First-principles data

H4NF [P63mc] was studied in r²SCAN, where its electron band mass equals 0.63 m_0.
Cs$_4$GaNbCl$_{12}$ [R$\bar{3}$m, rhombohedral] was studied in GGA-PBEsol (remark: doubtful), where its electron band mass equals 3.00 m_0.
Sb$_2$S$_2$Te [I4$_1$md, tetragonal] was studied in GGA-PBEsol, where its electron band mass equals 0.56 m_0.
Within GGA-PBEsol, chalcopyrite MgSiP$_2$ is found to have an electron band mass of 0.35 m_0.
SiGe [I$\bar{4}$m2, tetragonal] (under biaxial strain of -0.8% in the (001) plane) was studied in GGA-PBEsol, where its electron band mass equals 0.26 m_0.
cubic CaZrO$_3$ [Pm$\bar{3}$m, cubic] was studied in r²SCAN, where its electron band mass equals 0.53 m_0.
Within GGA-PBEsol, Ge$_3$HfO$_8$ [Immm, orthorhombic] (+1.5% axial strain in the [010] direction) is found to have an electron band mass of 0.27 m_0.
ZnHgS2 [P-4m2] (on the lattice of CdHgS2) was studied in PBE+D4 (remark: doubtful: the gap is so narrow that the bands may be inverted), where its electron band mass equals 0.04 m_0.
Within GGA-PBE, Zn$_4$SiGe$_3$N$_8$ [P1, triclinic] is found to have an electron band mass of 0.21 m_0.
K$_2$PtC$_2$ [P$\bar{3}$m1, trigonal] (under biaxial strain of -2% in the (0001) plane) was studied in GGA-PBE, where its electron band mass equals 0.27 m_0.
ZrTi$_3$O$_8$ [C222, orthorhombic] (biaxially strained by +2.4% in the (100) plane, cell otherwise fixed) was studied in GFN1-xTB (tight binding) (remark: doubtful), where its electron band mass equals 1.42 m_0.
Within r²SCAN, Sn6Ge2SSe5Te2 [Pm] (remark: doubtful) is found to have an electron band mass of 0.37 m_0.